First-principles data

[rSCAN] CaF2-type UN2, (111) slab, film thickness 12.1 Å: calculated E_g = 0.98 eV
[TM] Fe2O3 in R-3c, Be_Fe center, 12.5% Be-doped: DOS within ~0.4 eV of E_F = 0.463 states/eV per atom, spin polarisation in the vicinity of the Fermi level = -70.46 %, net magnetic moment of the simulation cell (spin only) = 12 μB, maximum site-projected spin moment = 3.781 μB
[DFT (r2SCAN)] MgSc2InN in P4/mmm, neutral Sc-on-Mg antisite, 30-atom cell: DOS within ~0.4 eV of E_F = 0.245 states/eV per atom
[PBEsol+D3] Sn4CaSe6 in Cmm2, (100) slab, film thickness 8.7 Å: DOS within ~0.2 eV of E_F = 0.429 states/eV per atom
[PBEsol+DMFT] VSrO3 in P2_1/m, (010) slab, film thickness 4.0 Å: max. long-lived d moment (PM state) = 0.974 μB, largest instantaneous d-shell magnetic moment = 1.586 μB
[TM] HRhS2 in Pmn21, sheet, 3 layers: average electron effective mass = 0.25 m_0
[DFT (r2SCAN)] SnPd2La2 in P4/mbm, (100) slab, film thickness 3.9 Å: WF = 2.61 eV
[DFT (r2SCAN)] ordered Hf0.5Zr0.5Ga3 in P4/mmm, neutral V_Ga center (next to 8 Ga and 4 Hf), supercell size: 32 atoms: DOS within ~0.4 eV of E_F = 0.331 states/eV per atom
[DFT-LDA] ordered Mg0.5Hg0.5Se in P2_1/m, neutral V_Mg center, 32-atom simulation cell, with respect to the elemental phases: E_form = 3.94 eV
[r2SCAN+rVV10] MgO8Cl2 in P21/c, N substituting for O (site 4 of 4), 1 in 32: substitution energy = 4.52 eV
[MS-B86bl] NiMnP in P4/nmm: DOS within ~0.2 eV of E_F = 0.701 states/eV per atom, spin polarisation in the vicinity of the Fermi level = 13.23 %, maximum site-projected spin moment = 3.598 μB
[DFT (r2SCAN)] La2RhGa in P21/m: DOS within ~0.2 eV of E_F = 0.738 states/eV per atom
[DFT (r2SCAN)] B2NP in R3m, (11-20) surface, 4.4 Å film: DOS within ~0.2 eV of E_F = 0.105 states/eV per atom
[DFT (r2SCAN)] CsAsF4 in C2, (100) slab, film thickness 19.0 Å: surface energy σ = 0.10 J/m^2
[DFT (PBEsol)] Ir2Ca2O7 in I4_1/amd: DOS within ~0.4 eV of E_F = 0.649 states/eV per atom
[DFT (r2SCAN)] Zr2Sr2Sb2OF2 in I4/mmm: DOS within ~0.4 eV of E_F = 0.269 states/eV per atom